BF/Mo(321)
functional: rev-vdW-DF2
minimum bond length from adsorbed-species boron to surface molybdenum: 2.23 Å
d_B–F of the adsorbed species: 1.36 Å